Calculated properties

At the DFT-r2SCAN level, HfZr3O8 (P1, No. 1) shows a mean distance from Zr to its 7 nearest neighbours of 2.165 Å. At the DFT-r2SCAN level, ZrS2 (zirconium disulphide) (P21/c, No. 14) shows a mean distance from Zr to its 7 nearest neighbours of 2.624 Å. At the DFT-r2SCAN level, monoclinic zirconium(IV) oxide shows a mean distance from Zr to its 7 nearest neighbours of 2.162 Å.